Computed values

cubic zinc-blende AlN with 16.7% of the cations substituted by B (fully relaxed Al40B8N48 supercell, one special quasi-random structure) was studied in DFT (r2SCAN) (remark: not checked against measurements), where its energy relative to the wurtzite-type (B4) structure equals 33.0 meV per formula unit.
Co/Si-terminated CoSi(100): SiHOC(CH3)(CHC(CH3)(O))* -> SiOC(CH3)(CHC(CH3)(O))* + H* was studied in harmonic transition-state theory on r2SCAN+rVV10//rev-vdW-DF2 (remark: the same calculation in rev-vdW-DF2 missed its lab check on barriers; the slab's lower magnetic state isn't used), where its log10 of the rate constant of the forward reaction in s⁻¹ at 200 °C equals 8.7, its log10 of the rate constant of the forward reaction in s⁻¹ at 300 °C equals 9.6, its log10 of the rate constant of the forward reaction in s⁻¹ at 400 °C equals 10.2 and its lg(k_rev/s⁻¹) at 300 °C, site-normalised, unit coverages equals 11.9.
Within RPBE on rescaled r2SCAN geometries, a free-standing 0.59 nm thick (001) film of AsNb in #109 (4 atomic layers thick, inequivalent surfaces, Nb-terminated top covered by an ordered nitrogen overlayer at 8.3 atoms nm⁻²) (remark: this method missed its lab check on elements' work functions) is found to have an average work function of the top and bottom surfaces of 5.62 eV.
Substitutional Br in C in #227 (defect charge +1, carrier-phonon scattering not included) was studied in r2SCAN + T-matrix and Boltzmann transport (remark: this method missed its lab check on dopants that give free carriers), where its n_defect for a 10% reduction in κ_L at 300 K equals 9e+17 cm⁻³ and its n_defect for a 50% reduction in κ_L at 300 K equals 1.3e+19 cm⁻³.
The reaction Al* + 3 F* + Zn(C2H5)2(g) → AlF2(C2H5)(g) + ZnF(C2H5)(g) at the added Al atom (originally bonded to 5 F) on α-AlF3(01-12) plus one AlF3 unit (1.92 nm² supercell) was studied in RPBE//r2SCAN+rVV10 (remark: r2SCAN+rVV10 missed its lab check on which materials etch), where its overall reaction energy per atom removed equals 2.28 eV.
The etch step (*N)2SiF2 + CHF3(g) → (*N)SiF3 + *N(CHF2) (CHF3 breaking the Si-N back bond; once the site has reacted with 1 HF) on a-Si3N4 with coverages of 4.3 nm⁻² for F and 4.3 nm⁻² for NH (Si site with initial bond lengths Si-F 1.58, 1.58 Å and Si-N 1.72, 1.74 Å, breaking the 1.72 Å bond, 1.16 nm² cell) was studied in transition-state theory on HSE06-D3(BJ)//r2SCAN+rVV10 (remark: r2SCAN+rVV10 missed its lab check on barriers; its edge-sharing tetrahedra may be unusually reactive; one patch of a glass that a learned potential made; one site of one small amorphous model; the surface is metastable, as it has a lower form), where its base-10 logarithm of the reaction rate in s⁻¹ per unoccupied site, starting from the gaseous reactant at 1 Torr and 25 °C equals -48.2, its base-10 logarithm of the reaction rate in s⁻¹ per unoccupied site, starting from the gaseous reactant at 1 Torr and 250 °C equals -26.6, its base-10 logarithm of the reaction rate in s⁻¹ per unoccupied site, starting from the gaseous reactant at 1 Torr and 600 °C equals -15.0, its log10 of the forward rate constant (s⁻¹) at 25 °C, starting from the adsorbed reactant equals -43.4, its log10 of the forward rate constant (s⁻¹) at 250 °C, starting from the adsorbed reactant equals -19.8 and its log10 of the forward rate constant (s⁻¹) at 600 °C, starting from the adsorbed reactant equals -7.2.
The reaction Ru(tmm)(CO)3 → Ru(tmm)(CO)2* + CO* (Ru(tmm)(CO)3 = tricarbonyl(trimethylenemethane)ruthenium) on bare Ir(111) surface (surface cell area 1.02 nm²) was studied in r2SCAN+rVV10 (remark: this method missed its lab check on barriers), where its ΔE‡ relative to the separated reactants equals -3.21 eV.
Within hybrid DFT (HSE06), a Mn-for-C substitution in 4H-CSi in #186 (Wyckoff 2a site, 4-fold coordinated by Si, mean neighbour distance 1.89 Å) (remark: this method missed its lab check on levels) is found to have a spectral width of the emission at T = 300 K (e⁻ capture, initial q = +2) of 0.47 eV.
the gas-phase reaction PCl3 + NH3 → PCl2(NH2) + HCl was studied in transition-state theory on CCSD(T)//PBE0-D3(BJ) (remark: not checked against measurements; the barrier from the reactants' complex may be much higher), where its log10 of the pseudo-first-order rate coefficient (s⁻¹) at 200 °C under 100 Pa of the co-reactant equals -2.3, its log10 of the pseudo-first-order rate coefficient (s⁻¹) at 300 °C under 100 Pa of the co-reactant equals -1.4 and its log10 of the pseudo-first-order rate coefficient (s⁻¹) at 400 °C under 100 Pa of the co-reactant equals -0.8.
monoclinic (P21/c) ZrO2 with La on 3.12% of the cation sites, Y on 3.12% of the cation sites and compensating vacancies on 1.56% of the O sites (stress-free, one quasi-random Zr30LaYO63 cell) was studied in DFT (LDA) (remark: not checked against measurements), where its ε_∞ (mean) equals 5.24.
Within PBEsol on HSE06 geometries, the vacancy neighboring substitutional Sb in diamond cubic Si in #227 (charge -2, spin 1/2, about D3d symmetry, nucleus: Si with 4 Si at 2.34 to 2.37 Å, 2.34 Å from the atom with the most spin, mean of 12 alike) (remark: probably depends on the cell's size; sensitive to the k-mesh; the isotropic part lacks core polarization) is found to have a Si-29 contact hyperfine constant of 3.04 MHz and an anisotropic ²⁹Si hyperfine constant b (A∥ = a + 2b) of 0.22 MHz.
An O atom (bonded to 1 In, 1 Ga and 2 Zn; 3.85 Å from the defect) at interstitial H (charge -1; as a hydroxyl; nearest metals Zn at 2.4 Å, Zn at 2.4 Å, Zn at 2.6 Å, In at 2.9 Å and In at 3.0 Å) in a-InGaZnO (In:Ga:Zn = 2:1:2) was studied in LAK on r2SCAN geometries (remark: such values missed their lab check; a learned potential made the glass; it may ionize in a larger cell; metals trap two of the electrons, and in HSE06 such forms are almost never as stable as charge +1; includes a lasting rearrangement of the glass; the sign means little, as η is near 1), where its ¹⁷O C_Q equals 1.51 MHz.
The band of the Si-Cl stretch of Cl bonded to Si (mixed with the skeletal bend at Si bonded to two C, Cl and O; one mode per cell) at the reacting site after the step O-H* + SiMe3Cl → O-SiMe2Cl* + CH4 on (101)-oriented alpha-cristobalite SiO2 with 4.9 Q3 Si-OH surface sites per nm² (1.6 nm² surface cell) was studied in DFT-PBEsol (remark: not checked against measurements; the product may have lower forms; rough, from few k-points), where its infrared intensity per cell, sum of the two in-plane polarizations equals 71 km/mol.
Within r2SCAN+rVV10, a trivalent silicon defect bonded to three oxygen atoms near the boundary between nitrided SiO2 and (001) silicon (5.8 Å into the amorphous SiO2 from interface 1, total charge 0, reaction: Si• + H2 → Si-H + H) (remark: one path at one site in one model; the same calculation in HSE06 missed its lab check) is found to have an initial-state energy relative to the isolated neutral dangling bond and gas-phase H2 of 0.42 eV, a relative energy of the transition state (zero: separated neutral dangling bond and H2 gas molecule) of 0.81 eV, an energy of the final state with respect to the neutral dangling bond plus free H2 of 0.61 eV and a reaction energy ΔE_r with non-interacting reactants and non-interacting products of 0.54 eV.
Within DFT (r2SCAN), an O atom (bonded to 3 Ga; 3.28 Å from the defect) at an O vacancy holding two H (charge 0; as two H on metals; the missing O was bonded to 3 Ga; nearest metals Ga at 2.0 Å, Ga at 2.0 Å, Ga at 2.5 Å, Ga at 3.2 Å and Ga at 3.6 Å) in non-crystalline In-Ga oxide of metal composition In:Ga = 1:5 (remark: such values missed their lab check; a learned potential made the glass) is found to have a ¹⁷O C_Q of 4.36 MHz and a quadrupole asymmetry parameter η of 0.44.
Within harmonic transition-state theory on RPBE//rev-vdW-DF2, the dissociation of adsorbed Al(CH3CH(CH2)CH3)Cl2 into adsorbed AlCl2 and adsorbed CH3CH(CH2)CH3 on Al/Sc-terminated Al3Sc(111) is found to have a log10 of the rate constant of the forward reaction in s⁻¹ at 200 °C of 3.2, a log10 of the rate constant of the forward reaction in s⁻¹ at 300 °C of 4.8, a log10 of the rate constant of the forward reaction in s⁻¹ at 400 °C of 6.0, a lg(k_rev/s⁻¹) at 300 °C, site-normalised, unit coverages of 6.6 and a log10 of the reactive uptake coefficient per gas-surface collision at T = 300 °C of -8.1.